Relaxed structures from a DFT study of an O vacancy holding one H in amorphous In-Ti oxide (In:Ti = 5:1)

They can include metastable forms and reference structures, such as a clean host or a free molecule. Learned potentials proposed many of the starting structures, and made any amorphous part.

A periodic cell (In50O95Ti10), relaxed in r2SCAN:
155
Lattice="12.5482 0 0 0 12.5482 0 0 0 12.5482" pbc="T T T"
Ti 9.5 1.008 0.031
O 1.632 1.284 0.019
O 7.365 1.402 0.18
In 1.672 8.436 0.215
In 2.716 12.027 0.19
O 11.044 5.057 0.333
Ti 0.462 5.328 0.329
In 8.341 8.914 0.291
O 11.425 1.445 0.352
O 9.082 6.914 0.439
O 11.997 7.71 0.454
O 1.947 6.325 0.567
Ti 5.279 9.43 0.551
O 11.822 10.952 0.557
In 5.914 12.48 0.711
O 3.905 8.151 0.808
O 7.006 10.547 0.775
O 9.444 2.966 0.904
O 4.108 0.971 1.043
In 7.171 5.862 1.109
O 4.375 10.873 1.098
O 6.586 8.028 1.363
O 5.014 5.715 1.476
O 9.31 0.251 1.693
In 11.429 9.367 1.846
In 11.298 3.113 1.912
O 3.286 3.432 1.898
In 12.188 12.504 1.897
In 10.276 6.224 1.999
In 7.896 2.114 2.106
O 0.286 4.542 2.107
O 9.315 9.541 2.076
O 1.71 12.11 2.112
O 1.089 8.987 2.2
O 7.033 4.01 2.42
O 6.737 0.321 2.683
In 3.956 7.266 2.74
In 8.172 11.206 2.656
In 3.264 1.153 2.926
In 5.021 4.016 2.872
O 8.278 6.311 2.958
O 11.515 1.454 3.213
O 11.138 7.676 3.238
In 2.231 10.447 3.245
O 2.199 6.362 3.303
In 1.958 4.282 3.437
O 10.306 4.493 3.353
In 7.104 7.984 3.54
O 3.861 9.201 3.501
O 11.815 10.915 3.477
O 1.705 2.206 3.716
In 0.693 7.601 3.839
O 6.813 10.015 3.82
O 5.002 2.112 4.022
O 3.582 11.961 4.112
O 8.382 2.335 4.218
In 8.254 4.639 4.311
O 5.372 6.905 4.266
O 3.895 4.56 4.573
O 8.602 12.086 4.649
In 6.725 0.971 4.71
In 10.093 1.07 4.702
In 5.05 10.494 4.684
O 1.135 9.409 4.929
In 11.387 4.608 5.201
In 10.204 7.616 5.194
O 8.143 7.945 5.323
Ti 12.329 10.871 5.257
O 1.005 12.261 5.256
O 0.921 4.149 5.416
O 12.231 6.586 5.387
In 0.711 1.905 5.48
O 6.67 4.786 5.616
O 11.137 2.573 5.782
In 4.437 2.951 5.92
O 9.684 5.654 5.899
Ti 4.567 6.118 5.857
O 10.86 9.448 5.945
O 2.84 6.833 6.046
O 10.968 12.101 6.032
O 5.633 12.239 5.977
In 2.986 12.126 6.18
O 3.744 10.208 6.281
O 2.796 1.739 6.428
In 9.186 10.903 6.355
O 6.324 2.131 6.667
In 2.289 8.848 6.733
In 1.16 5.725 6.861
O 5.189 7.247 7.103
O 4.511 4.604 7.205
In 7.09 7.94 7.169
O 0.427 10.56 7.248
In 7.136 4.048 7.496
O 8.463 9.398 7.529
O 8.018 12.333 7.465
Ti 6.385 0.447 7.645
O 0.4 1.615 7.589
O 0.719 7.667 7.672
O 11.91 4.774 7.911
In 11.005 2.781 8.017
O 9.145 3.764 7.959
In 11.689 9.075 8.034
In 11.951 12.241 8.091
In 9.881 5.729 8.201
O 2.305 12.241 8.201
Ti 2.268 1.5 8.382
O 7.702 6.258 8.369
O 10.369 0.93 8.52
O 4.042 2.062 8.732
O 5.242 11.897 8.716
O 2.139 5.394 8.784
O 2.813 9.116 8.801
O 6.084 9.197 8.796
O 10.407 7.655 8.916
O 10.533 10.671 8.939
In 4.221 4.341 9.28
O 6.806 1.277 9.351
O 6.386 4.137 9.438
In 8.922 9.193 9.525
In 8.765 0.311 9.589
In 4.497 8.15 9.62
In 1.327 7.467 9.667
O 1.607 2.46 9.79
In 1.89 10.796 9.815
In 0.629 4.373 9.853
Ti 6.076 10.682 9.944
O 0.208 9.303 10.017
Ti 4.693 0.734 10.146
O 7.834 10.946 10.056
O 11.505 3.104 10.231
O 0.159 12.204 10.158
Ti 7.26 6.085 10.263
O 9.468 5.59 10.356
O 5.333 6.384 10.364
O 3.121 12.525 10.603
O 0.037 6.184 10.823
O 7.704 7.759 10.757
O 8.942 2.16 10.912
In 6.897 2.774 11.024
O 2.89 7.579 10.978
In 11.385 10.731 11.063
In 0.163 1.563 11.167
O 3.562 4.394 11.236
O 5.667 12.068 11.213
O 4.917 2.123 11.321
O 5.271 9.451 11.271
In 10.685 7.104 11.361
O 9.942 9.153 11.418
O 9.84 12.268 11.374
In 9.914 3.914 11.469
O 7.299 4.846 11.812
O 2.004 10.287 11.876
O 0.987 3.88 12.026
In 3.923 6.174 12.2
In 3.105 2.748 12.446

A periodic cell (HIn50O94Ti10, charge +1), relaxed in r2SCAN:
155
Lattice="12.5482 0 0 0 12.5482 0 0 0 12.5482" pbc="T T T"
Ti 9.529 0.966 0.056
O 7.38 1.315 0.143
In 1.872 8.543 0.234
In 2.836 11.953 0.246
In 8.316 8.891 0.295
O 11.517 1.395 0.365
O 11.03 4.9 0.378
Ti 0.435 5.323 0.364
O 8.994 6.864 0.415
O 1.867 6.406 0.592
O 11.711 7.502 0.629
Ti 5.324 9.418 0.639
O 11.825 10.876 0.587
In 5.868 12.482 0.629
O 7.004 10.596 0.719
O 9.444 2.859 0.891
O 3.925 8.147 0.904
O 4.11 0.972 1.145
In 7.162 5.864 1.155
O 4.396 10.84 1.258
O 6.587 8.054 1.392
O 5.022 5.719 1.54
O 9.349 0.171 1.679
In 11.293 3.115 1.914
O 3.299 3.482 1.9
In 10.31 6.271 1.949
In 11.381 9.299 1.857
In 12.141 12.452 1.923
In 7.891 2.083 2.088
O 0.283 4.557 2.146
O 9.251 9.491 2.11
O 1.692 12.092 2.084
O 1.067 8.989 2.157
O 7.037 3.979 2.417
O 6.733 0.328 2.644
In 8.124 11.19 2.651
In 3.997 7.243 2.83
In 5.032 3.978 2.917
O 8.302 6.318 2.972
In 3.307 1.054 3.059
O 11.498 1.432 3.214
O 10.295 4.498 3.327
O 2.233 6.335 3.332
O 11.149 7.691 3.312
In 2.169 10.441 3.298
In 1.967 4.253 3.434
O 11.773 10.875 3.509
In 7.204 8.01 3.564
O 1.718 2.157 3.688
O 3.72 9.117 3.666
O 6.701 9.999 3.745
In 0.707 7.553 3.834
O 4.997 2.081 4.08
O 8.398 2.311 4.206
In 8.287 4.625 4.292
O 5.47 6.89 4.283
O 3.496 11.879 4.258
O 3.917 4.515 4.626
O 8.616 12.05 4.638
In 6.74 0.978 4.663
In 10.1 1.046 4.729
In 4.977 10.424 4.74
O 1.084 9.365 4.991
In 11.398 4.596 5.153
O 0.891 4.101 5.339
In 10.305 7.586 5.258
O 8.273 8.104 5.341
Ti 12.264 10.794 5.251
O 0.923 12.191 5.297
O 12.286 6.538 5.414
In 0.742 1.881 5.473
O 6.722 4.811 5.609
O 11.146 2.555 5.788
O 9.707 5.644 5.911
Ti 4.698 6.055 5.865
O 5.872 12.062 5.908
In 4.353 2.904 6.009
O 2.906 6.671 6.113
O 10.915 9.434 6.071
O 10.936 12.04 6.074
O 2.865 1.492 6.354
O 3.724 10.146 6.408
In 9.147 10.86 6.351
In 2.748 11.938 6.418
O 6.292 2.053 6.687
In 2.355 8.646 6.733
In 1.243 5.542 6.93
O 5.233 7.302 7.046
In 7.148 7.903 7.135
O 4.726 4.591 7.247
Ti 6.405 0.307 7.486
H 2.167 3.483 7.504
In 7.11 4.032 7.502
O 0.583 10.606 7.528
O 8.107 12.357 7.547
O 0.394 1.525 7.573
O 8.291 9.503 7.604
O 0.714 7.591 7.693
O 9.141 3.748 7.942
In 11.017 2.785 8.004
O 11.944 4.754 7.976
In 11.723 9.029 8.11
In 11.869 12.231 8.112
In 9.879 5.71 8.199
Ti 2.222 1.744 8.33
O 7.698 6.242 8.348
O 10.37 0.964 8.591
O 2.514 12.421 8.565
O 5.269 11.975 8.661
O 4.057 2.216 8.816
O 2.773 9.012 8.825
O 10.331 7.66 8.924
O 5.94 9.309 8.855
O 2.191 5.52 8.954
O 10.503 10.63 8.972
In 4.25 4.493 9.317
O 6.732 1.279 9.463
O 6.447 4.138 9.483
In 8.749 0.321 9.62
In 8.844 9.268 9.562
In 1.715 10.708 9.641
In 1.336 7.415 9.721
In 4.467 8.153 9.713
O 1.586 2.503 9.809
In 0.644 4.387 9.906
Ti 4.964 1.012 9.962
Ti 5.909 10.711 9.994
O 0.148 9.194 10.134
O 11.541 3.073 10.241
Ti 7.254 6.07 10.248
O 7.656 11.034 10.175
O 0.111 12.149 10.176
O 5.302 6.354 10.286
O 9.429 5.546 10.357
O 7.662 7.767 10.703
O 8.944 2.146 10.913
O 12.534 6.165 10.895
In 0.173 1.51 11.145
In 6.958 2.878 11.136
O 2.902 7.586 11.076
In 11.35 10.706 11.099
O 4.896 12.053 11.174
O 3.63 4.382 11.301
In 10.612 7.091 11.337
O 5.006 2.122 11.4
In 9.974 3.87 11.439
O 9.893 9.149 11.434
O 5.284 9.426 11.376
O 9.841 12.245 11.369
O 2.134 10.353 11.721
O 7.233 4.891 11.849
O 1.952 1.107 12.082
O 1.033 3.856 12.104
In 3.871 6.136 12.307
In 3.153 2.739 12.49

A periodic cell (HIn50O94Ti10, charge +1), relaxed in HSE06:
155
Lattice="12.5482 0 0 0 12.5482 0 0 0 12.5482" pbc="T T T"
Ti 9.523 0.962 0.07
O 7.387 1.315 0.151
In 1.917 8.589 0.247
In 8.333 8.912 0.333
In 2.833 11.973 0.267
O 11.517 1.38 0.356
O 11.021 4.886 0.393
Ti 0.406 5.334 0.362
O 8.953 6.875 0.398
O 1.801 6.461 0.608
O 11.631 7.495 0.635
O 11.806 10.863 0.585
In 5.876 12.49 0.637
Ti 5.333 9.429 0.65
O 7.002 10.594 0.742
O 9.454 2.836 0.909
O 3.93 8.154 0.916
In 7.132 5.873 1.125
O 4.113 0.97 1.167
O 4.406 10.85 1.233
O 6.589 8.068 1.395
O 5.005 5.732 1.531
O 9.338 0.147 1.658
In 11.286 3.112 1.925
O 3.304 3.508 1.884
In 10.275 6.284 1.934
In 11.387 9.292 1.862
In 12.135 12.438 1.913
In 7.885 2.079 2.086
O 0.293 4.525 2.127
O 9.269 9.515 2.117
O 1.681 12.08 2.088
O 1.067 8.997 2.152
O 7.018 3.966 2.397
O 6.744 0.325 2.653
In 8.117 11.184 2.679
In 3.988 7.261 2.841
In 5.028 3.993 2.914
O 8.277 6.296 2.936
In 3.322 1.053 3.077
O 11.482 1.415 3.186
O 10.303 4.514 3.338
O 2.236 6.336 3.341
O 11.164 7.677 3.304
In 2.151 10.449 3.323
In 1.967 4.253 3.432
O 11.797 10.875 3.53
In 7.174 7.983 3.558
O 3.718 9.142 3.65
O 1.756 2.165 3.73
In 0.716 7.56 3.823
O 6.698 9.976 3.776
O 5.008 2.086 4.08
O 8.41 2.293 4.188
In 8.296 4.614 4.258
O 5.457 6.853 4.253
O 3.494 11.881 4.259
O 3.925 4.514 4.617
O 8.63 12.046 4.649
In 6.746 0.985 4.662
In 10.117 1.037 4.721
In 4.968 10.424 4.751
O 1.076 9.365 4.992
In 11.409 4.595 5.159
In 10.355 7.583 5.252
O 8.324 8.049 5.272
Ti 12.261 10.799 5.268
O 0.919 12.187 5.328
O 0.903 4.115 5.356
O 12.318 6.538 5.401
In 0.778 1.9 5.51
O 6.784 4.762 5.609
O 11.175 2.544 5.771
O 9.761 5.661 5.934
Ti 4.661 6.07 5.877
O 5.878 12.071 5.902
In 4.371 2.913 5.996
O 10.911 9.433 6.077
O 10.932 12.031 6.078
O 2.91 6.707 6.156
O 2.893 1.502 6.383
O 3.686 10.154 6.394
In 9.143 10.863 6.374
In 2.751 11.957 6.422
O 6.293 2.042 6.693
In 2.318 8.675 6.766
In 1.226 5.573 6.938
O 5.326 7.314 6.937
In 7.264 7.782 7.041
O 4.695 4.608 7.221
Ti 6.404 0.301 7.479
H 2.159 3.445 7.55
In 7.166 4.003 7.493
O 0.544 10.587 7.535
O 0.396 1.519 7.585
O 8.248 9.468 7.568
O 8.092 12.346 7.556
O 0.699 7.599 7.716
O 9.186 3.728 7.934
In 11.043 2.764 7.995
O 11.959 4.738 7.987
In 11.704 9.026 8.13
In 11.867 12.225 8.117
In 9.914 5.687 8.214
O 7.741 6.18 8.302
Ti 2.231 1.742 8.357
O 2.473 12.406 8.547
O 10.371 0.956 8.588
O 5.27 12.029 8.673
O 4.048 2.204 8.867
O 10.316 7.656 8.914
O 2.747 9.005 8.856
O 5.84 9.386 8.875
O 2.167 5.521 8.955
O 10.481 10.616 8.969
In 4.263 4.519 9.303
O 6.454 4.115 9.448
O 6.76 1.292 9.475
In 8.809 9.263 9.532
In 8.751 0.33 9.626
In 1.691 10.706 9.646
In 1.322 7.414 9.743
O 1.578 2.484 9.822
In 4.454 8.188 9.771
In 0.65 4.38 9.909
Ti 5.011 1.042 9.982
Ti 5.905 10.741 10.002
O 5.309 6.357 10.114
O 0.138 9.2 10.149
O 7.655 11.03 10.148
O 11.566 3.053 10.248
Ti 7.218 6.06 10.193
O 0.09 12.133 10.186
O 9.449 5.524 10.362
O 7.641 7.732 10.6
O 8.945 2.165 10.933
O 12.509 6.167 10.893
In 0.178 1.483 11.15
In 6.976 2.907 11.14
O 2.904 7.568 11.097
In 11.309 10.7 11.1
O 4.925 12.088 11.178
O 3.661 4.396 11.3
In 10.574 7.093 11.327
O 5.038 2.143 11.424
In 10.017 3.855 11.426
O 9.846 9.144 11.414
O 5.304 9.444 11.405
O 9.828 12.259 11.369
O 2.155 10.378 11.722
O 7.174 4.927 11.815
O 1.956 1.132 12.108
O 1.055 3.922 12.091
In 3.771 6.105 12.375
In 3.183 2.743 12.487

A periodic cell (HIn50O94Ti10, charge +1), relaxed in r2SCAN:
155
Lattice="12.5482 0 0 0 12.5482 0 0 0 12.5482" pbc="T T T"
Ti 9.574 0.945 0.077
O 7.419 1.284 0.209
In 1.864 8.45 0.233
In 2.863 11.963 0.168
Ti 0.501 5.215 0.317
In 8.306 8.864 0.278
O 11.571 1.382 0.366
O 11.09 4.877 0.376
O 1.923 6.296 0.504
O 9.056 6.86 0.548
O 11.842 10.897 0.588
O 11.8 7.494 0.655
Ti 5.301 9.388 0.654
In 5.892 12.444 0.692
O 6.986 10.57 0.756
O 9.48 2.844 0.929
O 3.909 8.1 0.902
O 4.107 0.958 1.076
In 7.204 5.89 1.273
O 4.356 10.817 1.254
O 5.024 5.718 1.542
O 6.575 8.046 1.458
O 9.402 0.186 1.75
O 3.253 3.375 1.849
In 11.37 9.3 1.818
In 11.306 3.11 1.958
In 10.37 6.23 2.011
O 1.681 12.192 1.992
In 12.089 12.446 1.951
In 7.947 2.074 2.15
O 0.353 4.476 2.092
O 1.058 9.014 2.128
O 9.263 9.514 2.078
O 7.063 3.96 2.489
O 6.752 0.324 2.677
In 8.148 11.181 2.663
In 5.024 3.933 2.757
In 3.964 7.207 2.852
In 3.269 1.133 2.962
O 8.255 6.309 3.122
O 2.128 6.377 3.247
In 2.179 10.486 3.169
O 11.523 1.442 3.265
O 10.322 4.497 3.344
O 11.12 7.731 3.32
In 1.979 4.293 3.457
O 11.751 10.918 3.505
In 7.107 8.009 3.633
O 3.71 9.158 3.566
O 1.748 2.215 3.759
O 6.717 10.029 3.781
In 0.676 7.627 3.862
O 5.006 2.088 4.031
O 3.494 11.937 4.153
O 8.387 2.318 4.279
In 8.17 4.614 4.435
O 3.958 4.659 4.389
O 5.348 7.031 4.448
In 6.731 0.946 4.704
In 10.082 1.04 4.749
In 4.947 10.424 4.682
O 8.581 12.055 4.674
O 1.056 9.461 4.922
In 11.348 4.613 5.211
In 10.172 7.612 5.223
Ti 12.244 10.855 5.253
O 0.921 12.27 5.304
O 0.89 4.156 5.414
O 12.203 6.581 5.407
O 8.126 8.071 5.428
In 0.685 1.918 5.471
O 11.158 2.552 5.789
O 6.516 4.588 5.778
In 4.545 3.085 5.854
O 9.614 5.659 5.859
Ti 4.356 6.162 5.912
O 2.715 7.001 5.944
O 5.732 12.091 5.93
O 10.837 9.454 6.005
O 10.91 12.058 6.086
In 2.841 12.072 6.234
O 2.879 1.68 6.426
O 3.691 10.225 6.353
In 9.103 10.843 6.382
O 6.267 2.023 6.73
In 1.154 5.748 6.846
In 2.158 8.91 6.763
O 3.686 4.643 6.92
In 7.008 7.901 7.239
O 5.08 7.098 7.32
O 0.475 10.566 7.407
Ti 6.325 0.273 7.535
O 0.412 1.53 7.613
O 8.314 9.441 7.64
O 8.018 12.302 7.551
In 7.161 3.94 7.679
O 0.631 7.689 7.694
O 9.223 3.768 7.759
O 11.893 4.782 7.919
In 11.019 2.761 7.989
In 11.616 9.064 8.074
In 11.867 12.235 8.12
In 9.821 5.734 8.227
Ti 2.31 1.538 8.257
O 7.699 6.297 8.422
O 10.315 0.945 8.537
O 2.413 12.273 8.461
H 5.389 4.161 8.564
O 4.118 1.841 8.79
O 2.036 5.636 8.836
O 2.766 9.043 8.812
O 5.289 11.881 8.754
O 10.341 7.66 8.927
O 5.961 9.21 8.851
O 10.462 10.674 8.991
In 3.737 4.296 9.153
O 1.905 2.948 9.353
O 6.812 1.255 9.492
In 4.462 7.973 9.525
In 8.763 0.229 9.627
In 8.852 9.19 9.61
O 7.28 4.169 9.726
In 1.291 7.48 9.714
In 1.718 10.688 9.703
In 0.517 4.458 9.804
Ti 5.914 10.596 10.048
Ti 5.084 0.952 10.067
O 0.129 9.25 10.099
O 11.592 3 10.183
O 7.65 10.956 10.221
O 0.121 12.195 10.172
O 9.58 5.558 10.414
Ti 7.29 6.005 10.377
O 5.441 6.379 10.477
O 0.021 6.17 10.918
O 7.802 7.78 10.857
O 9.051 2.073 10.995
O 2.927 7.562 10.998
In 11.359 10.723 11.11
In 0.246 1.567 11.187
O 3.584 4.424 11.234
In 7.059 2.86 11.291
O 4.969 12.011 11.254
O 5.086 2.192 11.408
In 10.01 3.845 11.45
In 10.64 7.09 11.425
O 5.275 9.358 11.397
O 9.815 12.193 11.413
O 9.977 9.148 11.484
O 2.195 1.081 11.624
O 2.113 10.316 11.754
O 1.007 3.692 12.006
O 7.281 4.89 12.033
In 3.999 6.162 12.223
In 3.204 2.756 12.393

A periodic cell (HIn50O94Ti10, charge +1), relaxed in HSE06:
155
Lattice="12.5482 0 0 0 12.5482 0 0 0 12.5482" pbc="T T T"
Ti 9.538 0.963 0.078
O 7.398 1.318 0.199
In 2.84 11.983 0.235
Ti 0.478 5.216 0.323
In 1.89 8.52 0.264
In 8.303 8.835 0.286
O 11.552 1.374 0.369
O 11.09 4.853 0.366
O 1.842 6.367 0.539
O 9.003 6.819 0.533
O 11.805 10.87 0.587
O 11.694 7.465 0.694
Ti 5.317 9.404 0.653
O 6.98 10.554 0.743
In 5.902 12.45 0.701
O 9.476 2.828 0.946
O 3.906 8.121 0.917
O 4.105 0.95 1.095
In 7.155 5.883 1.239
O 4.378 10.823 1.229
O 6.565 8.051 1.442
O 4.981 5.741 1.567
O 9.358 0.151 1.694
In 11.351 9.289 1.839
O 3.27 3.37 1.851
In 12.056 12.424 1.944
In 11.292 3.106 1.961
In 10.325 6.243 2.008
O 1.646 12.177 2.014
In 7.927 2.08 2.143
O 0.357 4.446 2.075
O 1.034 9.02 2.136
O 9.25 9.514 2.066
O 7.034 3.957 2.456
O 6.755 0.325 2.677
In 8.13 11.167 2.673
In 5.012 3.964 2.788
In 3.92 7.253 2.863
In 3.282 1.166 2.991
O 8.22 6.295 3.089
O 11.468 1.422 3.22
In 2.11 10.507 3.234
O 10.331 4.518 3.333
O 2.111 6.384 3.276
O 11.103 7.721 3.337
In 1.972 4.295 3.458
O 11.763 10.915 3.524
In 7.08 7.994 3.629
O 3.669 9.2 3.569
O 1.737 2.225 3.771
O 6.679 10.014 3.77
In 0.654 7.631 3.88
O 5.015 2.104 4.052
O 3.464 11.965 4.168
O 8.4 2.312 4.251
O 3.932 4.637 4.416
In 8.195 4.619 4.405
O 5.331 7.001 4.372
In 6.74 0.959 4.702
In 10.094 1.046 4.747
In 4.918 10.456 4.675
O 8.59 12.056 4.663
O 1.035 9.462 4.936
In 11.36 4.622 5.192
In 10.167 7.614 5.237
Ti 12.225 10.866 5.282
O 0.896 12.282 5.321
O 0.895 4.191 5.429
O 12.191 6.595 5.426
O 8.13 8.05 5.398
In 0.729 1.955 5.519
O 11.19 2.561 5.769
O 6.601 4.533 5.765
O 9.636 5.646 5.847
In 4.58 3.11 5.884
Ti 4.339 6.21 5.89
O 5.753 12.092 5.923
O 2.68 7.011 5.973
O 10.816 9.461 6.006
O 10.9 12.07 6.088
O 3.651 10.254 6.339
In 2.794 12.09 6.255
O 2.886 1.715 6.429
In 9.104 10.864 6.384
O 6.303 2.004 6.714
In 2.157 8.919 6.783
In 1.115 5.785 6.877
O 3.857 4.728 6.956
O 5.12 7.208 7.151
In 7.038 7.904 7.219
O 0.421 10.566 7.363
Ti 6.32 0.254 7.527
O 8.015 12.316 7.539
O 0.441 1.565 7.637
In 7.227 3.868 7.642
O 8.319 9.45 7.623
O 0.628 7.717 7.727
O 9.285 3.757 7.79
In 11.087 2.762 7.981
O 11.95 4.781 7.973
In 11.604 9.079 8.078
In 11.911 12.256 8.127
In 9.841 5.718 8.247
Ti 2.406 1.561 8.279
O 7.727 6.3 8.383
O 2.308 12.265 8.441
O 10.356 0.954 8.54
H 5.312 3.703 8.624
O 4.211 1.531 8.681
O 2.746 9.069 8.841
O 5.396 11.8 8.774
O 2.078 5.681 8.853
O 10.335 7.655 8.893
O 5.995 9.182 8.895
O 10.467 10.668 9.006
In 3.912 4.571 9.218
O 2.101 2.985 9.324
O 6.872 1.233 9.495
In 8.799 0.221 9.602
In 4.434 8.092 9.632
In 8.844 9.136 9.588
O 7.248 4.178 9.665
In 1.267 7.488 9.744
In 1.708 10.706 9.739
In 0.642 4.421 9.831
Ti 5.171 0.906 10.072
O 0.132 9.266 10.117
Ti 6.001 10.579 10.066
O 11.69 2.973 10.179
O 5.322 6.288 10.153
O 7.723 10.92 10.222
O 0.101 12.171 10.2
Ti 7.2 6.008 10.286
O 9.589 5.529 10.415
O 7.727 7.728 10.823
O 0.017 6.148 10.914
O 9.044 2.12 11.001
O 2.902 7.582 11.044
In 11.305 10.706 11.108
In 0.224 1.501 11.219
O 5.074 2.202 11.344
In 7.054 2.903 11.269
O 3.601 4.467 11.295
O 5.088 11.999 11.259
In 10.104 3.816 11.397
In 10.618 7.045 11.444
O 5.27 9.339 11.402
O 9.826 12.239 11.399
O 9.938 9.096 11.462
O 2.172 1.092 11.678
O 2.138 10.354 11.773
O 1.04 3.742 12.003
O 7.094 4.955 11.962
In 3.879 6.167 12.324
In 3.23 2.756 12.386

A periodic cell (HIn50O94Ti10, charge +1), relaxed in r2SCAN:
155
Lattice="12.5482 0 0 0 12.5482 0 0 0 12.5482" pbc="T T T"
Ti 9.553 0.963 0.065
O 7.375 1.326 0.187
In 1.876 8.569 0.216
In 8.341 8.89 0.249
In 2.781 12.062 0.292
O 11.478 1.422 0.362
O 11.089 4.895 0.401
Ti 0.494 5.373 0.352
O 9.029 6.859 0.446
O 11.921 10.928 0.534
O 1.909 6.466 0.57
Ti 5.35 9.452 0.602
O 11.763 7.498 0.665
O 7.039 10.577 0.769
In 5.935 12.445 0.774
O 9.45 2.881 0.91
O 3.924 8.206 0.909
O 4.166 1.03 1.031
In 7.193 5.853 1.142
O 4.396 10.893 1.198
O 6.596 8.058 1.365
O 5.042 5.816 1.661
O 9.425 0.247 1.772
In 11.411 9.361 1.819
In 11.304 3.173 1.909
In 12.15 12.5 1.897
In 10.326 6.288 1.975
O 9.302 9.526 2.037
In 7.905 2.116 2.117
O 3.178 3.264 2.09
O 0.418 4.462 2.107
O 1.084 9.069 2.117
O 1.73 12.258 2.179
O 7.056 4.006 2.417
O 6.794 0.327 2.698
In 8.213 11.196 2.671
In 5.029 4.003 2.787
In 3.941 7.31 2.864
In 3.368 1.182 2.995
O 8.263 6.33 3.006
O 11.742 1.546 3.307
O 10.31 4.532 3.325
O 2.148 6.413 3.295
O 11.101 7.75 3.302
In 2.199 10.519 3.265
O 11.731 10.969 3.429
In 7.119 8.019 3.539
O 3.794 9.257 3.538
In 1.997 4.336 3.553
In 0.64 7.64 3.825
O 6.793 10.034 3.785
O 5.148 2.149 3.998
O 8.426 2.356 4.226
O 3.621 11.999 4.177
O 4.006 4.734 4.439
In 8.192 4.663 4.355
O 5.339 7.151 4.467
O 2.436 2.234 4.567
O 8.628 12.088 4.65
In 6.797 0.984 4.729
In 10.114 1.063 4.661
In 5.038 10.465 4.723
O 1.069 9.468 4.841
In 11.32 4.626 5.2
In 10.14 7.606 5.197
Ti 12.241 10.89 5.222
O 0.962 12.294 5.213
O 0.824 4.157 5.341
In 0.56 1.895 5.392
O 12.189 6.599 5.395
O 8.073 7.913 5.365
O 6.597 4.716 5.72
O 11.091 2.565 5.804
In 4.287 2.912 5.781
Ti 4.389 6.223 5.817
O 9.612 5.638 5.895
O 10.736 9.472 5.896
O 2.756 7.036 5.955
O 5.852 12.105 5.955
O 10.955 12.127 6.04
In 2.907 12.167 6.2
O 3.693 10.265 6.315
In 9.135 10.881 6.365
O 6.257 2.069 6.718
In 2.133 8.984 6.736
O 3.587 4.593 6.811
In 1.119 5.776 6.845
O 0.294 10.442 7.098
O 3.453 1.495 7.192
In 7.026 7.829 7.179
O 5.106 6.964 7.351
O 0.49 1.627 7.539
In 7.194 3.918 7.529
O 8.127 12.379 7.523
Ti 6.415 0.337 7.585
O 8.335 9.399 7.55
O 0.64 7.724 7.655
H 3.572 4.594 7.793
O 11.88 4.761 7.878
In 11.043 2.758 8.036
O 9.192 3.711 7.952
In 11.593 9.041 8.001
O 1.857 12.046 8.072
In 12.024 12.195 8.061
In 9.873 5.698 8.204
O 7.736 6.255 8.411
Ti 2.169 1.318 8.534
O 10.504 0.907 8.641
O 5.304 11.797 8.698
O 1.972 5.625 8.804
O 2.801 9.076 8.782
O 5.994 9.086 8.783
O 10.372 7.634 8.917
O 10.501 10.666 8.934
O 6.741 1.196 9.388
In 4.433 7.857 9.399
O 6.688 4.126 9.527
In 8.904 9.175 9.524
In 8.817 0.24 9.588
In 1.28 7.501 9.681
O 1.659 2.56 9.756
In 4.472 4.243 9.78
In 0.618 4.442 9.844
In 1.903 10.778 9.778
O 3.094 0.343 10.002
O 0.223 9.347 10.042
Ti 6.009 10.478 9.953
Ti 4.896 0.612 10.122
O 7.727 10.897 10.106
O 0.172 12.22 10.179
O 11.541 3.137 10.257
Ti 7.347 6.043 10.314
O 9.493 5.559 10.371
O 5.439 6.366 10.516
O 7.781 7.768 10.769
O 9.006 2.076 10.931
O 12.544 6.224 10.906
O 2.929 7.596 10.969
In 0.168 1.584 11.135
O 4.912 2.197 11.056
In 6.983 2.723 11.097
In 11.391 10.741 11.053
O 5.348 11.931 11.302
In 10.641 7.09 11.382
O 9.983 9.148 11.425
O 5.346 9.336 11.353
O 9.808 12.192 11.418
In 9.911 3.888 11.495
O 4.01 4.409 11.822
O 2.213 10.404 11.805
O 7.393 4.778 11.885
O 1.151 3.981 11.994
In 3.988 6.342 12.328
O 1.721 1.238 12.422
In 3.074 2.775 12.534
